Compound & Space group & System & Method & Remark & E_form [eV] \\
\hline
WIrO6 (tungsten iridium oxide) & P4/mmm, no. 123 & neutral W monovacancy (VW), relative to the pure elements, supercell of 32 atoms & PBEsol & doubtful: it includes the strain energy of another functional's geometry & 14.3 \\
ordered Cd0.5Zn0.5S & P3m1, no. 156 & neutral S monovacancy (VS) (next to 3 Cd and 1 Zn), relative to the pure elements, supercell of 36 atoms & PET-OMat-S (machine-learned potential) & - & 2.0 \\
WCrS2Se2 & P3m1 & neutral Cr-on-W antisite, 24-atom cell, from the pure elements & PET-OMat-S+D3(BJ) (machine-learned potential) & - & 0.3 \\
TaWSe4 (tantalum tungsten selenide) & P-3m1, no. 164 & neutral Ta monovacancy (VTa), relative to the pure elements, supercell of 36 atoms & r2SCAN+D3(BJ) & - & 4.6 \\
WMoSe2Te2 & P-6m2, no. 187 & neutral W monovacancy (VW), relative to the pure elements, supercell of 24 atoms & PBE & doubtful: it includes the strain energy of another functional's geometry & 2.1 \\
Nb2O5 (niobium pentoxide) & - & neutral O monovacancy (VO) (site 1 of 5) in a sheet, 28-atom host supercell, O-rich regime & r²SCAN & - & 6.0 \\
Ga5AlAs6 (gallium aluminum arsenide) & R3, no. 146 & neutral As-on-Ga antisite defect (AsGa) (site 3 of 3), relative to the pure elements, supercell of 48 atoms & PBE & - & 1.8 \\
alpha-Al2S3 & P61 & neutral S vacancy (site 2 of 3), 30-atom cell, Al-rich & PBE & - & 1.0 \\